Simulation summary

At the r²SCAN+rVV10 level, SnSe5 (C2/m) shows a m*<sub>DOS</sub>,h of 1.4 mₑ, a valence band effective density of states N<sub>v</sub> at 300 K of 4.2e+19 cm⁻³ and an energy separation ΔE to the next valence band of 0.16 eV.